Simulation summary

compound	symmetry	case	functional	result
NaLaTi2O6	Pmn21	neutral Li interstitial, 40-atom cell	r²SCAN+D3(BJ)-ATM	theoretical largest energy gap near the Fermi level 2.687 eV; theoretical gap between the highest occupied and lowest unoccupied levels 0.000 eV
K2FeGeTe4	I-42m	neutral Fe monovacancy (V_{Fe}), 32-atom cell, from the pure elements	r2SCAN	E_f 0.7 eV
ordered Ba0.75Sr0.25O2	Fmmm	-	SevenNet-l3i5 (machine-learned potential)	maximum phonon frequency at Γ (simulation cell) 876.3 cm-1
NbIr	P4/mmm	Lu substituting for Nb, 12.5% Lu	v2-sregTM	density of states N(E) averaged over approximately E_F ± 0.4 eV 0.750 states/eV per atom